Relaxed structures from a DFT study of interstitial H near the interface of Al2O3 on Si(001)

They can include metastable forms and reference structures, such as a clean host or a free molecule. Learned potentials proposed many of the starting structures, and made any amorphous part.

A periodic cell (Al54H5O93Si104, net moment 1 μB), relaxed in r2SCAN:
256
Lattice="10.8885 0 0 0 10.8885 0 0.0498 0.3116 31.9149" pbc="T T T"
O 1.455 4.235 0.027
O 4.043 7.091 0.073
Si 8.37 2.559 0.533
Si 0.241 5.287 0.518
Si 5.109 5.918 0.514
Si 6.019 10.41 0.489
Si 7.753 8.741 0.637
Si 10.697 0.432 0.665
Si 2.566 3.181 0.689
Si 3.059 8.249 0.696
Si 6.874 1.319 1.84
Si 6.803 6.949 1.825
Si 1.409 6.95 1.787
Si 1.433 1.54 1.947
Si 9.573 4.134 1.855
Si 9.511 9.69 1.874
Si 4.109 4.336 1.971
Si 4.326 9.665 1.999
Si 5.513 2.829 3.14
Si 8.189 5.53 3.124
Si 0.091 8.328 3.137
Si 2.851 0.153 3.221
Si 0.011 2.843 3.315
Si 2.716 5.654 3.304
Si 8.213 0.117 3.352
Si 5.558 8.256 3.377
H 8.43 8.046 3.685
Si 9.452 7.061 4.445
Si 6.849 4.199 4.542
Si 1.433 9.679 4.55
Si 4.139 1.552 4.593
Si 1.359 4.268 4.632
Si 9.562 1.498 4.679
Si 4.105 6.959 4.67
Si 6.87 9.649 4.729
Si 5.49 5.56 5.945
Si 0.07 0.126 5.959
Si 5.469 0.177 5.986
Si 2.751 2.892 5.961
Si 8.189 2.885 5.979
Si 10.883 5.636 5.962
Si 2.751 8.339 5.98
Si 8.217 8.313 6.085
Si 1.406 1.505 7.328
Si 4.125 4.231 7.321
Si 9.548 4.257 7.331
Si 1.384 6.975 7.33
Si 4.106 9.692 7.345
Si 6.84 1.524 7.354
Si 6.83 6.912 7.359
Si 9.617 9.684 7.366
Si 2.748 0.146 8.71
Si 8.226 0.157 8.698
Si 0.027 2.871 8.68
Si 5.471 2.888 8.698
Si 2.766 5.596 8.674
Si 8.202 5.585 8.725
Si 0.059 8.328 8.723
Si 5.471 8.313 8.694
Si 4.115 1.514 10.037
Si 1.396 4.236 10.027
Si 6.862 9.67 10.042
Si 9.565 1.518 10.09
Si 6.839 4.227 10.076
Si 4.121 6.944 10.068
Si 9.562 6.984 10.055
Si 1.393 9.682 10.101
Si 5.516 0.18 11.368
Si 2.738 2.852 11.385
Si 8.169 2.859 11.449
Si 0.038 5.615 11.373
Si 5.526 5.615 11.443
Si 2.755 8.297 11.43
Si 8.206 8.322 11.442
Si 0.021 0.145 11.477
Si 4.154 4.178 12.696
Si 9.534 4.293 12.715
Si 4.179 9.688 12.679
Si 1.398 1.522 12.81
Si 6.824 1.481 12.844
Si 1.373 6.934 12.789
Si 6.896 6.967 12.858
Si 9.514 9.683 12.857
Si 2.814 5.519 14.013
Si 10.836 2.942 14.063
Si 5.523 8.422 14.109
Si 2.847 10.992 14.064
Si 5.441 2.861 14.171
Si 8.264 5.572 14.235
Si 10.869 8.276 14.174
Si 8.143 0.145 14.285
Si 4.141 6.972 15.264
Si 1.436 4.191 15.37
Si 1.428 9.675 15.375
Si 9.492 1.658 15.528
Si 6.818 4.193 15.542
Si 4.093 1.47 15.564
Si 9.589 6.941 15.693
Si 6.759 9.679 15.727
Si 0.452 0.605 16.423
Si 2.154 2.283 16.577
Si 2.666 8.139 16.622
Si 5.675 5.901 16.651
Si 0.512 5.805 16.763
Si 7.947 2.727 17.049
Si 7.963 8.094 17.038
Si 5.583 0.427 17.102
O 1.566 7.018 17.17
O 6.841 6.897 17.301
O 6.957 1.381 17.516
H 4.874 5.36 17.766
O 3.596 8.721 17.795
H 0.139 0.316 17.851
O 2.199 2.354 18.24
O 0.428 5.034 18.208
O 8.512 8.748 18.404
O 8.283 3.348 18.477
O 5.185 0.371 18.74
Al 1.067 3.626 19.25
Al 1.614 0.851 19.287
O 1.507 10.026 19.276
Al 7.021 0.884 19.414
Al 3.741 8.268 19.454
O 8.782 0.609 19.603
O 2.511 4.671 19.585
O 5.443 7.622 19.59
O 0.343 2.052 19.68
Al 1.171 6.049 19.749
O 5.434 4.697 19.822
O 7.931 5.618 19.858
Al 8.649 9.636 19.938
Al 6.269 6.161 20.022
O 2.259 7.473 20.001
Al 7.63 3.78 20.148
O 10.7 7.207 20.09
O 6.583 2.294 20.319
O 6.909 10.163 20.323
Al 4.436 0.2 20.427
Al 0.867 8.781 20.353
O 2.892 1.046 20.514
Al 9.832 1.602 20.628
Al 3.916 4.426 20.567
O 0.29 4.679 20.577
Al 9.132 6.633 20.703
O 4.288 9.392 20.711
O 10.18 9.63 20.802
Al 6.032 8.703 20.979
O 8.091 8.109 21.089
O 9.075 3.135 21.162
O 4.141 3.034 21.624
O 6.114 6.627 21.776
O 5.232 0.728 21.93
O 10.621 0.932 22.042
O 3.418 5.497 21.994
Al 2.818 1.909 22.06
Al 5.856 2.498 22.067
O 6.935 4.058 22.052
Al 10.448 4.434 22.146
O 1.39 9.212 22.109
O 9.094 5.691 22.232
O 1.53 3.118 22.372
Al 10.653 10.035 22.515
Al 4.663 6.466 22.746
O 6.229 9.135 22.744
O 7.376 1.668 22.906
Al 8.219 8.444 22.892
Al 6.679 10.929 22.911
Al 8.334 3.118 22.971
Al 2.185 4.646 22.97
O 0.731 5.606 23.055
Al 7.234 5.576 23.097
O 10.008 8.303 23.177
O 2.185 0.895 23.334
O 3.993 7.961 23.262
O 8.365 10.217 23.252
O 10.079 3.169 23.447
Al 2.44 8.77 23.407
Al 0.434 1.806 23.512
Al 10.916 6.991 23.947
O 5.303 2.728 23.964
O 5.498 5.569 23.979
O 7.666 7.147 23.958
O 10.763 10.819 24.243
O 7.96 4.347 24.307
Al 4.994 9.176 24.278
O 3.005 4.125 24.419
O 5.751 10.825 24.505
O 1.477 7.841 24.572
Al 4.765 4.204 24.703
O 3.218 9.761 24.718
Al 9.148 10.484 24.838
Al 2.161 0.444 25.087
Al 5.089 1.421 25.089
O 1.051 2.057 25.296
O 10.261 6.158 25.355
Al 8.88 5.06 25.59
Al 7.412 7.677 25.648
O 5.722 8.286 25.646
O 3.46 1.576 25.701
O 8.566 9.046 25.7
Al 2.326 3.163 25.849
O 8.575 0.611 26.186
Al 2.013 8.438 26.196
O 7.73 6.094 26.444
O 1.448 10.219 26.431
O 4.502 4.342 26.48
O 1.859 4.914 26.538
O 5.89 2.017 26.561
O 9.883 4.222 26.807
O 3.481 7.436 26.755
Al 0.292 5.743 26.909
Al 3.399 5.702 27.056
Al 7.369 1.37 27.175
O 0.812 7.519 27.179
Al 5.196 8.108 27.415
Al 8.242 9.75 27.365
O 2.744 2.894 27.732
Al 4.736 2.861 27.672
O 7.263 8.286 27.679
Al 0.421 10.86 27.737
Al 9.685 2.977 27.989
O 9.951 9.72 27.96
O 7.974 2.649 28.172
Al 7.626 6.586 28.171
O 7.064 10.886 28.213
O 10.628 1.517 28.329
O 5.666 6.542 28.261
O 4.692 9.425 28.374
O 9.449 6.884 28.527
Al 10.657 8.128 28.483
O 0.529 5.225 28.677
O 4.442 1.351 28.772
O 3.326 5.279 28.84
Al 2.713 1.539 28.944
O 5.611 3.774 28.946
Al 1.917 4.191 28.875
O 1.812 10.936 28.923
Al 5.465 10.75 29.117
O 7.97 5.222 29.294
Al 5.01 5.396 29.409
Al 7.291 3.634 29.525
Al 9.824 5.406 29.614
O 9.917 3.513 29.678
O 1.656 2.688 29.891
O 0.587 8.572 29.884
Al 10.859 2.07 30.173
Al 1.42 9.938 30.368
O 5.72 10.904 30.837
O 0.409 0.424 31.02
O 5.533 5.535 31.027
O 7.534 3.144 31.145
O 10.3 6.013 31.163
H 8.216 8.684 31.163
H 3.434 2.866 31.527
O 2.643 9.625 31.495
O 9.788 1.973 31.86

A periodic cell (Al54H5O93Si104, net moment 1 μB), relaxed in r2SCAN:
256
Lattice="10.8885 0 0 0 10.8885 0 0.0498 0.3116 31.9149" pbc="T T T"
O 1.486 4.251 -0.001
O 3.989 7.083 0.087
Si 8.36 2.554 0.536
Si 0.249 5.268 0.515
Si 5.067 5.92 0.518
Si 5.984 10.443 0.483
Si 7.708 8.783 0.626
Si 10.687 0.42 0.672
Si 2.571 3.181 0.68
Si 3.016 8.25 0.718
Si 6.853 1.338 1.839
Si 1.36 6.953 1.814
Si 6.741 7.009 1.817
Si 1.428 1.543 1.94
Si 9.598 4.102 1.854
Si 9.48 9.684 1.882
Si 4.096 4.341 1.981
H 9.136 6.583 1.962
Si 4.299 9.68 1.991
Si 8.315 5.695 3.04
Si 5.527 2.861 3.145
Si 2.848 0.171 3.225
Si 0.034 8.322 3.188
Si 8.203 0.14 3.342
Si 0.02 2.831 3.329
Si 2.703 5.663 3.31
Si 5.523 8.287 3.383
Si 6.882 4.245 4.522
Si 1.426 9.691 4.547
Si 4.166 1.554 4.592
Si 1.383 4.248 4.643
Si 9.579 6.98 4.605
Si 9.566 1.494 4.686
Si 4.099 6.963 4.676
Si 6.882 9.649 4.708
Si 5.508 5.575 5.937
Si 0.077 0.13 5.969
Si 5.493 0.17 5.987
Si 2.777 2.883 5.965
Si 8.204 2.908 5.967
Si 0.032 5.613 5.989
Si 2.749 8.349 5.982
Si 8.244 8.297 6.03
Si 1.419 1.508 7.333
Si 6.856 1.535 7.346
Si 4.147 4.235 7.316
Si 9.565 4.249 7.347
Si 6.848 6.93 7.343
Si 1.407 6.975 7.347
Si 4.118 9.693 7.344
Si 9.615 9.677 7.35
Si 2.759 0.148 8.711
Si 8.241 0.16 8.689
Si 0.04 2.866 8.69
Si 5.485 2.892 8.696
Si 2.791 5.6 8.679
Si 8.212 5.595 8.717
Si 0.06 8.329 8.718
Si 5.486 8.314 8.689
Si 4.127 1.518 10.036
Si 1.413 4.238 10.028
Si 6.873 9.677 10.037
Si 9.578 1.512 10.092
Si 6.853 4.233 10.072
Si 4.142 6.947 10.072
Si 9.571 6.986 10.056
Si 1.401 9.681 10.097
Si 5.527 0.183 11.366
Si 2.75 2.854 11.386
Si 8.182 2.86 11.445
Si 0.05 5.617 11.372
Si 5.54 5.615 11.445
Si 2.765 8.297 11.426
Si 8.214 8.326 11.44
Si 0.033 0.142 11.479
Si 4.165 4.18 12.697
Si 9.546 4.294 12.713
Si 4.188 9.691 12.676
Si 1.408 1.523 12.81
Si 6.834 1.485 12.842
Si 1.384 6.936 12.787
Si 6.907 6.97 12.857
Si 9.524 9.684 12.857
Si 2.824 5.52 14.013
Si 10.846 2.943 14.063
Si 5.53 8.424 14.107
Si 2.856 10.993 14.064
Si 5.451 2.862 14.171
Si 8.275 5.573 14.233
Si 10.878 8.276 14.173
Si 8.152 0.147 14.284
Si 4.149 6.975 15.265
Si 1.444 4.192 15.37
Si 1.436 9.677 15.373
Si 9.499 1.66 15.528
Si 6.827 4.196 15.542
Si 4.1 1.473 15.565
Si 9.597 6.943 15.693
Si 6.766 9.681 15.725
Si 0.46 0.606 16.421
Si 2.16 2.284 16.578
Si 5.684 5.903 16.65
Si 2.672 8.14 16.622
Si 0.518 5.806 16.763
Si 7.952 2.728 17.05
Si 7.97 8.097 17.037
Si 5.588 0.429 17.102
O 1.573 7.018 17.169
O 6.848 6.9 17.3
O 6.961 1.383 17.517
H 0.146 0.316 17.849
H 4.885 5.359 17.766
O 3.598 8.723 17.798
O 2.2 2.355 18.241
O 0.43 5.036 18.208
O 8.515 8.75 18.405
O 8.285 3.349 18.48
O 5.187 0.373 18.739
Al 1.613 0.851 19.287
Al 1.066 3.627 19.25
O 1.505 10.027 19.278
Al 7.021 0.885 19.415
Al 3.74 8.268 19.456
O 8.782 0.61 19.605
O 2.509 4.672 19.587
O 5.442 7.621 19.593
O 0.343 2.052 19.681
O 5.432 4.697 19.824
Al 1.169 6.049 19.751
O 7.929 5.618 19.861
Al 8.649 9.637 19.939
Al 6.267 6.161 20.026
O 2.257 7.474 20.003
Al 7.629 3.78 20.15
O 10.699 7.208 20.093
O 6.582 2.294 20.321
O 6.908 10.164 20.324
Al 4.436 0.202 20.427
Al 0.865 8.782 20.355
O 2.891 1.046 20.515
Al 9.832 1.603 20.63
Al 3.914 4.427 20.57
O 0.288 4.68 20.578
Al 9.13 6.634 20.705
O 4.287 9.394 20.711
O 10.177 9.63 20.805
Al 6.031 8.705 20.979
O 8.087 8.11 21.091
O 9.074 3.135 21.164
O 4.139 3.034 21.626
O 6.111 6.624 21.78
O 5.23 0.729 21.931
O 10.619 0.932 22.044
O 3.415 5.497 21.997
Al 2.816 1.909 22.062
Al 5.854 2.498 22.069
O 6.933 4.058 22.054
Al 10.445 4.434 22.146
O 1.387 9.213 22.111
O 9.092 5.691 22.235
O 1.526 3.116 22.372
Al 10.65 10.035 22.517
Al 4.659 6.466 22.75
O 6.225 9.136 22.746
O 7.373 1.668 22.909
Al 8.214 8.444 22.894
Al 6.675 10.93 22.914
Al 8.332 3.118 22.973
Al 2.181 4.645 22.97
O 0.728 5.605 23.056
Al 7.229 5.575 23.099
O 10.004 8.303 23.179
O 2.184 0.896 23.338
O 3.989 7.962 23.265
O 8.361 10.217 23.254
O 10.076 3.17 23.449
Al 2.436 8.77 23.41
Al 0.432 1.807 23.513
Al 10.911 6.989 23.948
O 5.298 2.727 23.967
O 5.493 5.568 23.983
O 7.661 7.146 23.96
O 10.759 10.819 24.245
O 7.955 4.346 24.309
Al 4.99 9.176 24.28
O 3.001 4.119 24.417
O 5.745 10.826 24.508
O 1.472 7.841 24.574
Al 4.758 4.203 24.706
O 3.213 9.761 24.722
Al 9.144 10.484 24.84
Al 2.157 0.446 25.092
Al 5.082 1.422 25.092
O 1.046 2.057 25.298
O 10.253 6.158 25.356
Al 8.874 5.06 25.592
Al 7.406 7.676 25.65
O 5.717 8.286 25.649
O 3.455 1.578 25.711
O 8.559 9.046 25.702
Al 2.316 3.169 25.853
O 8.57 0.61 26.189
Al 2.007 8.436 26.198
O 7.723 6.093 26.446
O 1.442 10.218 26.433
O 4.49 4.34 26.483
O 1.85 4.922 26.521
O 5.885 2.021 26.562
O 9.876 4.221 26.809
O 3.475 7.435 26.759
Al 0.287 5.74 26.909
Al 3.383 5.7 27.059
Al 7.363 1.371 27.175
O 0.805 7.517 27.18
Al 5.188 8.106 27.417
Al 8.233 9.75 27.367
O 2.722 2.901 27.74
Al 4.724 2.862 27.671
O 7.258 8.285 27.683
Al 0.412 10.855 27.737
Al 9.681 2.975 27.991
O 9.943 9.717 27.963
O 7.969 2.648 28.175
Al 7.62 6.584 28.172
O 7.054 10.887 28.213
O 10.62 1.513 28.331
O 5.661 6.54 28.264
O 4.684 9.422 28.378
O 9.444 6.877 28.528
Al 10.649 8.124 28.482
O 0.524 5.217 28.677
O 4.426 1.351 28.758
O 3.316 5.277 28.844
Al 2.698 1.536 28.941
Al 1.91 4.188 28.907
O 1.8 10.931 28.928
O 5.601 3.772 28.951
Al 5.451 10.756 29.111
O 7.963 5.22 29.296
Al 5.002 5.396 29.41
Al 7.284 3.632 29.525
Al 9.818 5.401 29.616
O 9.913 3.507 29.682
O 1.647 2.674 29.907
O 0.579 8.562 29.885
Al 10.846 2.057 30.176
Al 1.403 9.931 30.37
O 5.684 10.937 30.831
O 0.387 0.41 31.023
O 5.514 5.553 31.031
O 7.531 3.152 31.147
O 10.3 6.001 31.166
H 8.182 8.715 31.157
H 3.453 2.863 31.531
O 2.611 9.627 31.513
O 9.772 1.957 31.866

A periodic cell (Al54H5O93Si104, net moment 1 μB), relaxed in r2SCAN:
256
Lattice="10.8885 0 0 0 10.8885 0 0.0498 0.3116 31.9149" pbc="T T T"
H 9.296 7.347 0.045
O 1.492 4.221 0.071
O 4.039 7.106 0.122
Si 8.373 2.592 0.545
Si 0.268 5.266 0.531
Si 5.108 5.928 0.538
Si 8.261 8.293 0.53
Si 5.832 10.594 0.56
Si 10.704 0.45 0.689
Si 2.597 3.166 0.73
Si 3.027 8.255 0.716
Si 1.367 6.969 1.81
Si 6.805 6.993 1.834
Si 6.847 1.398 1.855
Si 9.556 4.182 1.876
Si 9.497 9.725 1.901
Si 1.422 1.559 1.98
Si 4.112 4.359 2.002
Si 4.24 9.703 2.026
Si 5.516 2.883 3.191
Si 8.186 5.6 3.174
Si 0.036 8.339 3.192
Si 8.17 0.148 3.332
Si 2.797 0.169 3.283
Si 10.881 2.871 3.328
Si 2.701 5.676 3.315
Si 5.544 8.311 3.345
Si 4.149 1.555 4.611
Si 6.859 4.239 4.583
Si 1.376 4.261 4.649
Si 9.552 6.97 4.564
Si 1.401 9.678 4.597
Si 9.548 1.502 4.676
Si 4.116 6.982 4.66
Si 6.868 9.66 4.711
Si 0.048 0.138 5.983
Si 5.481 0.173 5.999
Si 2.762 2.89 5.977
Si 8.193 2.894 5.994
Si 0.014 5.626 5.979
Si 5.486 5.588 5.963
Si 2.756 8.343 5.993
Si 8.237 8.296 6.015
Si 1.402 1.512 7.34
Si 4.125 4.244 7.332
Si 9.558 4.254 7.35
Si 6.841 6.942 7.349
Si 1.397 6.974 7.347
Si 6.844 1.529 7.366
Si 4.11 9.696 7.357
Si 9.591 9.678 7.356
Si 2.747 0.152 8.717
Si 8.224 0.154 8.706
Si 0.029 2.873 8.699
Si 5.471 2.897 8.704
Si 2.77 5.601 8.694
Si 8.203 5.599 8.72
Si 0.051 8.334 8.717
Si 5.48 8.32 8.702
Si 4.115 1.521 10.044
Si 1.399 4.239 10.044
Si 9.566 1.514 10.098
Si 6.844 4.236 10.076
Si 4.131 6.949 10.078
Si 9.564 6.988 10.059
Si 1.39 9.683 10.102
Si 6.86 9.677 10.057
Si 5.513 0.187 11.377
Si 2.74 2.855 11.397
Si 0.038 5.62 11.382
Si 2.756 8.3 11.431
Si 8.208 8.325 11.449
Si 0.024 0.145 11.485
Si 8.171 2.863 11.45
Si 5.531 5.617 11.451
Si 4.158 4.181 12.704
Si 9.534 4.295 12.721
Si 4.177 9.692 12.684
Si 1.399 1.523 12.819
Si 6.825 1.488 12.849
Si 1.376 6.938 12.794
Si 6.9 6.969 12.865
Si 9.517 9.684 12.864
Si 2.817 5.522 14.018
Si 10.838 2.944 14.069
Si 5.523 8.425 14.111
Si 2.847 10.993 14.073
Si 5.443 2.864 14.18
Si 8.266 5.573 14.242
Si 10.872 8.278 14.182
Si 8.145 0.148 14.289
Si 4.143 6.976 15.269
Si 1.439 4.192 15.375
Si 1.429 9.677 15.384
Si 9.493 1.66 15.533
Si 4.095 1.472 15.571
Si 6.819 4.196 15.552
Si 9.592 6.941 15.7
Si 6.761 9.68 15.73
Si 0.453 0.608 16.429
Si 2.155 2.284 16.582
Si 2.667 8.14 16.629
Si 5.676 5.905 16.657
Si 0.515 5.805 16.769
Si 7.966 8.096 17.042
Si 5.586 0.427 17.107
Si 7.948 2.727 17.055
O 1.569 7.017 17.178
O 6.843 6.9 17.308
O 6.959 1.38 17.522
H 4.874 5.367 17.774
O 3.598 8.72 17.804
H 0.14 0.321 17.858
O 2.199 2.353 18.246
O 0.431 5.033 18.213
O 8.513 8.749 18.41
O 8.285 3.346 18.485
O 5.189 0.368 18.745
Al 1.615 0.849 19.291
Al 1.069 3.624 19.255
O 1.507 10.024 19.282
Al 7.023 0.881 19.418
Al 3.742 8.265 19.461
O 8.785 0.607 19.609
O 2.513 4.668 19.592
O 5.444 7.618 19.599
O 0.346 2.049 19.691
O 5.438 4.692 19.827
Al 1.173 6.046 19.754
O 7.933 5.614 19.864
Al 8.651 9.634 19.944
Al 6.271 6.158 20.028
O 2.26 7.471 20.009
O 10.702 7.205 20.096
Al 7.629 3.777 20.154
O 6.584 2.289 20.326
O 6.911 10.162 20.332
Al 0.867 8.778 20.359
Al 4.439 11.086 20.432
O 2.895 1.043 20.518
Al 9.834 1.598 20.635
Al 3.919 4.421 20.572
O 0.291 4.678 20.582
Al 9.134 6.63 20.708
O 4.289 9.39 20.717
O 10.18 9.627 20.811
Al 6.033 8.702 20.984
O 8.091 8.106 21.095
O 9.077 3.132 21.168
O 4.143 3.031 21.632
O 6.117 6.619 21.783
O 5.231 0.724 21.938
O 3.421 5.493 21.998
O 10.618 0.928 22.052
Al 2.819 1.905 22.065
Al 5.858 2.493 22.073
O 6.936 4.053 22.058
Al 10.449 4.431 22.15
O 1.39 9.208 22.116
O 9.097 5.688 22.238
O 1.53 3.112 22.376
Al 10.654 10.031 22.523
Al 4.665 6.46 22.752
O 6.229 9.131 22.75
O 7.38 1.662 22.909
Al 8.219 8.439 22.897
Al 6.68 10.924 22.917
Al 8.336 3.113 22.975
Al 2.189 4.639 22.972
O 0.736 5.6 23.059
Al 7.234 5.571 23.1
O 10.009 8.299 23.183
O 2.183 0.891 23.339
O 3.996 7.955 23.27
O 8.365 10.211 23.262
Al 2.442 8.764 23.412
Al 0.436 1.805 23.517
O 10.079 3.168 23.453
Al 10.918 6.986 23.948
O 5.31 2.72 23.974
O 5.499 5.564 23.987
O 7.665 7.142 23.963
O 7.958 4.342 24.311
Al 4.996 9.171 24.285
O 10.764 10.812 24.255
O 3.013 4.11 24.416
O 5.752 10.82 24.513
O 1.48 7.835 24.578
Al 4.769 4.197 24.709
O 3.219 9.757 24.721
Al 9.149 10.472 24.848
Al 2.158 0.437 25.091
Al 5.086 1.413 25.096
O 1.05 2.053 25.301
O 10.262 6.151 25.355
Al 8.88 5.055 25.592
O 3.457 1.569 25.707
Al 7.41 7.67 25.652
O 5.723 8.285 25.658
O 8.567 9.034 25.71
Al 2.33 3.158 25.85
O 8.565 0.592 26.201
Al 2.015 8.429 26.202
O 7.732 6.089 26.449
O 1.454 10.21 26.439
O 4.506 4.333 26.487
O 1.872 4.914 26.52
O 5.882 2.002 26.575
O 9.883 4.207 26.799
O 3.486 7.434 26.768
Al 0.305 5.729 26.896
Al 3.405 5.697 27.062
Al 7.36 1.356 27.187
O 0.815 7.508 27.184
Al 5.201 8.106 27.431
Al 8.241 9.744 27.375
O 2.742 2.888 27.741
Al 4.734 2.857 27.684
O 7.262 8.281 27.692
Al 0.423 10.846 27.742
Al 9.688 2.956 27.976
O 9.952 9.709 27.962
O 7.973 2.642 28.168
Al 7.628 6.579 28.176
O 7.063 10.88 28.24
O 10.632 1.503 28.33
O 5.667 6.532 28.268
O 4.7 9.415 28.406
O 9.451 6.873 28.535
Al 10.657 8.117 28.485
O 0.532 5.197 28.652
O 4.438 1.346 28.787
O 3.327 5.271 28.847
Al 1.923 4.18 28.889
O 1.806 10.928 28.937
Al 2.708 1.532 28.954
O 5.612 3.768 28.96
Al 5.462 10.749 29.143
O 7.973 5.214 29.296
Al 5.012 5.392 29.422
Al 7.298 3.626 29.523
Al 9.833 5.377 29.592
O 9.911 3.493 29.665
O 1.656 2.681 29.907
O 0.568 8.571 29.895
Al 10.856 2.064 30.178
Al 1.402 9.935 30.38
O 5.694 10.933 30.875
O 0.397 0.425 31.038
O 5.523 5.557 31.042
O 7.544 3.153 31.146
O 10.385 5.929 31.125
H 7.741 9.203 31.205
O 2.634 9.616 31.492
H 3.451 2.841 31.564
O 9.791 1.992 31.887
